* Si₂H₆* → 2 SiH₃* on O-precovered Ru(0001) (11.8 O/nm²), slab cell with a surface area of 1.02 nm²: optB88-vdW//rev-vdW-DF2 (remark: not checked against measurements; it may split as it lands) reaction energy for separately adsorbed reactants and products -0.94 eV
* amorphous InGaZnO4 of low density (4.75 g/cm³), O atom (bonded to 3 Ga; 3.99 Å from the defect) at an O vacancy holding one H (charge -1; as H on metal; the missing O was bonded to 1 In, 2 Ga and 1 Zn; nearest metals Ga at 1.9 Å, Ga at 2.2 Å, In at 2.3 Å, Ga at 2.9 Å and Zn at 3.0 Å): DFT-r2SCAN (remark: such values missed their lab check; a learned potential made the glass; metals trap two of the electrons, and in HSE06 such forms are almost never as stable as charge +1) ¹⁷O quadrupolar coupling constant C_Q 5.13 MHz, η (EFG) 0.41
* pristine aluminum (111) substrate, surface Al atom (bonded to 8 Al, and to 2 O of the adsorbate; 0.2 Å above the adsorbate-free surface's top heavy atom) beside reacted O2 (split into 2 × O (on Al)), adsorbate coverage of 0.91 per nm²: RPBE ΔSCF on r²SCAN+rVV10 geometries (remark: its lab check passed, but had no case like this; other products may be lower) Al 2p3/2 core-electron binding energy (CEBE) from EF on a scale anchored to one measured line 73.58 eV, Al 2p3/2 CLS relative to the substrate component 0.94 eV
* gaseous Y(OMe), name: methoxoyttrium: binary-encounter-Bethe (BEB) theory on Hartree-Fock orbitals with an ωB97M-V threshold (remark: not checked against measurements; Hartree-Fock's electronic state may differ from DFT's) electron-impact TICS at 8 eV 1.73 Å², electron-impact TICS at 10 eV 3.20 Å², electron-impact TICS at 12 eV 4.24 Å², electron-impact TICS at 15 eV 5.60 Å², electron-impact TICS at 20 eV 7.31 Å², electron-impact TICS at 30 eV 9.21 Å²
* hydroxylated m-HfO₂(1̄11) slab with 2.3 singly coordinated and 2.3 bridge-bonded OH groups per nm² of surface, surface Hf atom (bonded to 6 O, and to Cl of the adsorbate; 1.9 Å below the adsorbate-free surface's top heavy atom) beside intact adsorbed HCl, adsorbate coverage of 0.76 per nm²: r²SCAN+rVV10 (remark: at best metastable, as a reacted form is lower) smallest bond length d(Hf–O) 2.00 Å, maximum bond distance r_max(Hf–O) 2.25 Å, substrate–adsorbate bond distance d(Hf–Cl) 3.02 Å
* product-complex minimum on the gas-phase potential energy surface for the protolysis WF₆ + H₂O₂ → W(OOH)F₅ + HF, in the singlet electronic state: ωB97X-D3(BJ) entropy change from the isolated reactants at 298 K and 1 bar -142.0 J/(mol K), q_Hirshfeld (first reactant fragment) -0.17 e
* Si(NH₂)₃-N(CH₃)SiH₃ cluster model of SiCN at the second transition state of silicon–nitrogen bond scission by OH⁻ in aqueous medium, 3 further explicit waters, etchant at 1 mol/L, associative path; at this point: H transfer: B3LYP-D4/C-PCM Si–N_LG distance (LG: leaving group) 1.777 Å, magnitude of the unstable-mode frequency 1037 cm^-1
* bare Mo(110) versus amorphous Si₃N₄ with 4.3 NH₂ and 4.3 NH per nm², initial uptake of Mo(CO)6 after the inhibitor benzotriazole (100 Pa; a layer with a one-molecule gap in each cell wherever it stays), p_precursor = 10 Pa: transition-state theory on optB88-vdW//r²SCAN+rVV10 (no better than guessing on published processes) (remark: r2SCAN+rVV10 missed its lab check on sticking probabilities; first steps on ideal surfaces, not a film's selectivity; one patch of a glass that a learned potential made; the slab has a lower form; this approach missed its lab check on selectivity; uptake on Mo(110) may be too high; uptake on Si3N4 may be too high) decadic logarithm of the uptake rate ratio r(Mo(110))/r(Si₃N₄) at 150 °C 9.9, decadic logarithm of the uptake rate ratio r(Mo(110))/r(Si₃N₄) at 250 °C 8.8, decadic logarithm of the uptake rate ratio r(Mo(110))/r(Si₃N₄) at 350 °C 7.9
* α-quartz silicon dioxide, H–Ga complex (Hᵢ–Ga_Si), net magnetization 1 μB (q = -1), 0 μB (q = -2), metastable geometry for q = -1: DD-r²SCAN (remark: one charge is never the lowest (negative U); the pair isn't bound at some charges) (-1/-2) charge transition level above the VBM 7.66 eV, (-1/-2) charge transition level below the CBM 2.92 eV
* interfacial Ru in the Cu(111)/Ta-TaN(0001) coincidence interface (Ta-terminated TaN, WC structure type), solute coverage 1 atom per 0.66 nm², 4:3 coincidence cell, 30° rotation, TaN strained -0.6% and -0.6%: RPBE (remark: the same calculation in r2SCAN missed its lab check; an idealized interface, with no sites tried inside the TaN; the conductor would break within itself first) Rice-Wang change in work of separation per solute atom, solute on the TaN fracture surface (negative if embrittling) -0.51 eV
* adsorbed CH₃ on the N/Ti-terminated (100) surface of TiN, slab cell with a surface area of 1.07 nm²: optB88-vdW//rev-vdW-DF2 (remark: not checked against measurements; the surface itself rearranges; a forced packing, past saturation) adsorption energy per adsorbate averaged over the adlayer, 11.2 per square nanometre, negative if bound -1.19 eV, adsorption energy per adsorbate averaged over the adlayer, 12.1 per square nanometre, negative if bound -0.62 eV
* amorphous In-Zn oxide (In:Zn = 5:1), metal with a share of the trapped electrons at interstitial H (charge -1; with two electrons trapped on metals): HSE06 on r²SCAN geometries (remark: such values missed their lab check, which had only other elements; a learned potential made the glass; most sites may ionize in a larger cell; most sites include a lasting rearrangement of the glass; most sites are probably less stable than at charge +1) site-averaged magnitude of C_Q for ¹¹⁵In coordinated to 5 O (6 sites) 249 MHz
* otherwise H-terminated Ge(001)-2×1, band of the symmetric Ge-H stretch of GeH3 bonded to Ge (one mode per cell) at the reacting site before the step GeH3* → GeH* + H2(g) (at the two atoms of one dimer (Ge-GeH3 and Ge-H)), 2.6 nm² per periodic cell: rev-vdW-DF2 harmonic vibrational wavenumber ν̃ 2037 cm^-1
* H at an interstitial site in amorphous In-Ga-Zn oxide (In:Ga:Zn = 10:1:1 at. ratio), electron chemical potential at the CBM, ½H₂ as the reservoir: HSE06 (relaxed in HSE06) (remark: a learned potential made the glass; not checked against measurements; some of its traps are shallow in r2SCAN, and may ionise in a larger cell) standard deviation of the formation energy over sites, charge state -1 0.52 eV
* tetragonal (P42/nmc) ZrO2 with Al on 6.25% of the cation sites and compensating vacancies on 1.56% of the O sites, clamped to the polar phase's (111) plane at +2% biaxial strain, in its own lowest orientation, one quasi-random Zr30Al2O63 cell: DFT-PBEsol (remark: not checked against measurements; the tetragonal cell is distorted, and is tetragonal only on average) short lattice constant of the pseudocubic cell 5.085 Å, intermediate pseudocubic lattice parameter 5.088 Å, longest cell edge in the pseudocubic setting 5.214 Å
* amorphous oxide with a metal composition of In:Ga:Zn = 3:1:1, Zn atom (bonded to 4 O; 1.96 Å from the defect) at an O vacancy holding one H (charge +1; as H on metal; the missing O was bonded to 1 In and 3 Zn; nearest metals Zn at 2.0 Å, Zn at 2.1 Å, Zn at 2.4 Å, In at 2.5 Å and In at 3.0 Å): DFT-r2SCAN (remark: not checked against measurements; a learned potential made the glass; without the cell's charged background, about 0.2 eV higher per unit of positive charge; with the core hole its sign may differ) initial-state contribution to the Zn 1s binding energy shift from the average over Zn atoms in the defect-free film 0.23 eV, initial-state contribution to the Zn 1s binding energy shift, referenced to the same atom with no defect present 0.41 eV
* [Co(NH₃)₂(H₂O)₄]²⁺(aq) + NH₃(aq) ⇌ [Co(NH₃)₃(H₂O)₃]²⁺(aq) + H₂O: r²SCAN-D4/SMD//B3LYP-D4 with 12 explicit outer waters (remark: the same calculation in ωB97M-V/SMD missed its lab check; the method's mean absolute error on like measurements is 1.9 log units) log stability constant (log₁₀ K) at 25 °C 2.2
* isolated neutral V–Cu diatomic system, most stable electronic state found: scalar-relativistic r²SCAN energy of the highest occupied orbital at an internuclear distance of 1.1 Å -3.95 eV, energy of the highest occupied orbital at an internuclear distance of 1.2 Å -3.76 eV, energy of the highest occupied orbital at an internuclear distance of 1.3 Å -3.58 eV, energy of the highest occupied orbital at an internuclear distance of 1.4 Å -3.44 eV, energy of the highest occupied orbital at an internuclear distance of 1.5 Å -3.19 eV, energy of the highest occupied orbital at an internuclear distance of 1.6 Å -2.97 eV
* ordered Hf₀.₅Zr₀.₅O₂ (space group #7), Mn on the Hf site (Mn_Hf), total spin moment of 3 μB in the 0 charge state and 4 μB in the -1 charge state: HISS (remark: the host also self-traps holes; such barriers missed their lab check, and real ones can be far lower) classical barrier for hole capture at charge state -1 (configuration-coordinate diagram) 0.11 eV, Eb (Marcus), hole capture, q = -1 0.03 eV
* CH₃CH(CH₃)NC(CH₃)NC(CH₃)CH₃ on Ni-terminated δ-Ni₂Si(100), axes b < a < c: optB88-vdW//rev-vdW-DF2 (remark: the same calculation in rev-vdW-DF2 missed its lab check) energy of adsorption (negative = exothermic) -2.47 eV, ΔEf (vs. CH₄(g), NH₃(g), H₂(g)) 5.30 eV
* tantalum disilicide (space group #180), Si vacancy migration, native-atom diffusion, not impurity diffusion: PBEsol on r²SCAN geometries (remark: not checked against measurements; activation energies built on it missed their lab check) activation energy for migration within the (001) plane 0.69 eV, upper-bound activation energy for migration in three dimensions 0.87 eV
* regular Al-O bond near the a-Al₂O₃/a-InGa₃Zn₂O₈ interface, 0.1 Å into the amorphous InGa3Zn2O8 from interface 1, total charge 0, reaction: among the atoms of Al-O + H2, a step that breaks In-O and H-H and forms In-H, Zn-O and O-H: r²SCAN+rVV10 (remark: one path at one site in one model; a more direct path may be much lower; not checked against measurements) barrier for the forward reaction 0.95 eV, ETS − EFS 0.03 eV
* Cu₃Au (space group #221), (111) superlattice intrinsic stacking fault, 1/3[1̄1̄2] shift, stretched by 3% perpendicular to the fault, work against the constant load included: LDA on r²SCAN geometries (remark: the same calculation in r2SCAN missed its lab check) fault energy per unit area 54.2 mJ/m²
* reaction RhI(CO)₃(g) + e⁻ → Rh(CO)₃⁺(g) + I(g) + 2e⁻: PBE0-D3(BJ)//ωB97X-D3(BJ) (remark: not checked against measurements) thermochemical threshold at 0 K 10.24 eV
* CHCHCHCCCH* → CHCHCHCC* + CH* on the Si-terminated (101̄1) surface of hexagonal MoSi₂: RPBE//rev-vdW-DF2 activation energy from the adsorbed reactant 1.47 eV
* gaseous NHSiMe3⁺, singlet, rearranged, cation of: trimethylsilylaminyl radical: ωB97X-D3(BJ) ZPE 3.543 eV
* an isolated pair of neutral P and Ni atoms, lowest electronic state found, relative to the separate atoms: scalar-relativistic ωB97M-V (remark: not checked against measurements) E_int at R = 1.1 Å 31.73 eV, E_int at R = 1.2 Å 19.14 eV, E_int at R = 1.3 Å 11.17 eV, E_int at R = 1.4 Å 5.915 eV, E_int at R = 1.5 Å 2.480 eV, E_int at R = 1.6 Å 0.361 eV
* S at the asymmetric 35.4° grain boundary (1 -4 1)/(-11 -4 5) (Σ27) in L12 Al3Sc, most stable arrangement found, 1.88 solute atoms per nm²: DFT-r2SCAN (remark: not checked against measurements; the solute changed the boundary's structure; a lower structure may exist) ⟨E_seg⟩ per solute atom (from its most stable bulk Al₃Sc site, negative if bound) -3.81 eV
* a-Si₃N₄ slab terminated by NH₂ (4.3 nm⁻²) and NH (4.3 nm⁻²), reaction N-H* + SiH3(nBu) → N-SiH2(nBu)* + H2 (SiH3(nBu) = butylsilane), surface cell area 1.16 nm², p = 10 Pa: transition-state theory on optB88-vdW//r²SCAN+rVV10 (remark: r2SCAN+rVV10 missed its lab check on sticking probabilities; its edge-sharing tetrahedra may be unusually reactive; one patch of a glass that a learned potential made; the slab has a lower form) log10 of the net rate per site in s⁻¹ at 150 °C, for this reaction in the absence of competing ones -10.4, log10 of the net rate per site in s⁻¹ at 250 °C, for this reaction in the absence of competing ones -8.7, log10 of the net rate per site in s⁻¹ at 350 °C, for this reaction in the absence of competing ones -7.6, log10 of the net rate per site in s⁻¹ at 450 °C, for this reaction in the absence of competing ones -6.7
* cyclo[CCCHCHCH] adsorbed on Mo(110) precovered with 10.7 O per nm², slab cell with a surface area of 1.12 nm²: rev-vdW-DF2 (remark: the layer has a lower arrangement that the search missed) Bader net charge Q_ads -0.93 e, change in surface work function after adsorption -0.42 eV, highest harmonic vibrational frequency of the adsorbate 3142 cm^-1
* BaNi₂Si₂ (space group #63), r2SCAN-optimized geometry with lattice parameters b < a < c: r²SCAN with spin–orbit coupling + Boltzmann transport with a constant mean free path (remark: not checked against measurements) transverse orbital magnetoresistance ratio averaged over three axes for field times mean free path of 100 T nm 1.0 %, transverse orbital magnetoresistance ratio averaged over three axes for field times mean free path of 1000 T nm 17 %, three-axis-averaged longitudinal orbital magnetoresistance at Bλ = 100 T·nm 0.34 %, three-axis-averaged longitudinal orbital magnetoresistance at Bλ = 1000 T·nm 5.2 %
* amorphous In-Ga-Zn oxide (In:Ga:Zn = 4:2:3), In atom (bonded to 5 O; to 6 O without the defect; 2.56 Å from the defect) at an O vacancy (charge +2; the missing O was bonded to 2 In, 1 Ga and 1 Zn; nearest metals Zn at 1.8 Å, Ga at 2.5 Å, In at 2.6 Å, In at 2.7 Å and Zn at 3.5 Å): LAK on r²SCAN geometries (remark: such values missed their lab check, which had only other elements; a learned potential made the glass; the structure isn't a minimum in HSE06) quadrupole coupling constant C_Q of ¹¹⁵In -202 MHz